First-principles data

## W2SSe3, nanosheet, in-plane uniaxial ε = +2%, ⊥ shortest lattice translation
HSE06@PBE results
calculated electronic band gap: 1.98 eV

## Pb2LaNbO6 (No. 25)
PBE0@PBE results
calculated electronic band gap: 3.61 eV

## alpha-Ga2O3 (R-3c), +1.6% biaxial strain in the (0001) plane, other dimensions held
PBEsol results
calculated electronic band gap: 2.30 eV
measured: unstrained Ga2O3 (α, corundum, R-3c): band gap = 5.1 eV

## GeSi3O8 (No. 71), [010]–[100] shear strain: +2.25%
PBE0@PBE results
calculated electronic band gap: 6.66 eV

## PbO, sheet, on the lattice of SnO
HSE06 results
calculated electronic band gap: 3.87 eV

## Pb3ZrTi2O9 (No. 99), +3% strain applied along the [110] axis
r²SCAN results
calculated electronic band gap: 2.12 eV

## HfZrO4 (Pc), -1% biaxial strain in the (001) plane
PBEsol results
calculated electronic band gap: 3.98 eV

## WMnFe4 (P63mc)
PBE results
calculated electronic band gap: 0.00 eV

## Co6HfSiGe5 (No. 183)
SCAN results
calculated electronic band gap: 0.00 eV

## CoCuAl2 (No. 123), -1.5% strain applied along the [100] axis
PBE results
calculated electronic band gap: 0.00 eV

## FeCoSi4 (No. 166), +1.2% strain applied along the [1-100] axis
PBE results
calculated electronic band gap: 0.00 eV

## GeSi11 (P-4m2)
WC results
calculated electronic band gap: 0.45 eV

## hafnium titanate (No. 115), at the lattice parameters of HfZrO4
HSE06 results
calculated electronic band gap: 3.48 eV
measured: HfTiO4 (orthorhombic, Pbcn): optical gap = 3.42 eV (film, as deposited, indirect allowed transition, XPS Hf:Ti 0.48:0.52, optical absorption)

## rock salt silver bromide, under biaxial strain of +1% in the (111) plane, other dimensions fixed
GFN1-xTB (tight binding) results
calculated electronic band gap: 1.81 eV
measured: unstrained AgBr (Fm-3m): band gap = 2.8 eV

## proustite (silver thioarsenite), +1.5% strain applied along the [0001] axis
HSE06@PBE results
calculated electronic band gap: 1.65 eV
measured: unstrained Ag3AsS3 (R3c): band gap = 2.0 eV (approximate)

## Ge2BiSbTe5 (No. 8)
r²SCAN results
calculated electronic band gap: 0.18 eV